Ga2SbP(110) surface (space group I-42d), Ga termination above SbP, from the bulk band edges by HSE06 => ionisation energy 5.15 eV
DyMoB4(010) surface (space group Pbam), B termination above B and Dy, from the bulk band edges by r²SCAN (remark: 4f levels left out) => ionisation energy 4.43 eV
BaSb2B4O12(001) surface (space group C2/c), half a layer of Sb termination above O, from the bulk band edges by r²SCAN => ionisation energy 7.21 eV
YSc2In3Se6 (space group C2/m), (001) surface, ending in half a plane of In over 3 Se, from the bulk band edges by HSE06 => ionisation energy 3.69 eV
BaGeF6(01-12) surface (space group R-3m), F termination above 2 F, from the bulk band edges by HSE06 => ionisation energy 10.57 eV
cubic PbF2(110) surface, PbF2 termination above PbF2, from the bulk band edges by HSE06 => ionisation energy 7.03 eV
AgPdZr2F11(100) surface (space group C2/m), F termination above F and 2 F, from the bulk band edges by HSE06 => ionisation energy 8.45 eV
CaBi2O4(11-1) surface (space group C2/c), O termination above Bi, BiO, 2 O, O and Bi, from the bulk band edges by r²SCAN => ionisation energy 5.59 eV
alpha-Y2Si2O7(001) surface (space group P-1), O termination above 2 O, from the bulk band edges by HSE06 => ionisation energy 7.38 eV
NaInS2 (space group R-3m), (01-12) surface, ending in S over NaIn, from the bulk band edges by HSE06 => ionisation energy 7.21 eV
Cu2ZnSiTeS3(11-1) surface (space group Cm), half a layer of Zn termination above S, from the bulk band edges by r²SCAN => ionisation energy 5.16 eV
Rb3Sb2Br9(10-10) surface (space group P-3m1), RbBr termination above 2 Br, from the bulk band edges by HSE06 => ionisation energy 5.61 eV
CaY2S4(100) surface (space group Pnma), half a layer of S termination above half a layer of S, Y, Ca, Y, S, S, S, S, Y, Ca, Y and 2 S, from the bulk band edges by HSE06 => ionisation energy 6.80 eV
Sr2CoSbO6 (space group C2/m), (001) surface, ending in half a plane of Co over O, from the bulk band edges by r²SCAN+U => ionisation energy 5.15 eV
Ca3Al2As4(110) surface (space group C2/c), As termination above Al, from the bulk band edges by r²SCAN => ionisation energy 3.99 eV
Ba3SrBiO6(11-20) surface (space group R-3), Ba2O termination above O, from the bulk band edges by HSE06 => ionisation energy 2.68 eV